cassiterite (O₂Sn), oxygen vacancy (V_{O}), charge +1, spin 1/2, about C2v symmetry, nucleus: Sn with 6 O at 2.05 to 2.09 Å, 4.82 Å from the atom with the most spin, mean of 4 alike
functional: HSE06 hybrid DFT
remark: the isotropic part lacks core polarization
a_iso(¹¹⁹Sn): -130 MHz
axial hyperfine parameter b(¹¹⁹Sn) in A∥ = a + 2b: -0.73 MHz